Computed values

PdSi2 [I4/mcm], same cell size and shape as CoSi2 by LDA => N(E) within ~0.2 eV of EF 0.227 states/eV per atom
HgMgS4Zn2 [R3m], under biaxial strain of +1.2% in the (0001) plane by HSE06 => unit-cell edge length a 4.006 angstrom, lattice constant c 38.71 angstrom, mass per unit volume 4.481 g/cm3, average nearest-neighbor distance ⟨dNN⟩ 2.398 angstrom, shortest Mg–neighbor distance in the first coordination shell 2.447 angstrom, longest Mg bond length in the first coordination shell 2.453 angstrom
IrAl5 [Pmmm], +0.8% biaxial strain in the (010) plane by HISS => computed VBM–CBM gap 0.00 eV
Au4Mg2S7Se [P1] by r2SCAN => highest zone-center phonon frequency of the computed cell 372.9 cm-1, mixing enthalpy with respect to I41/a MgAu2Se4 and I41/a MgAu2S4 0.702 meV per atom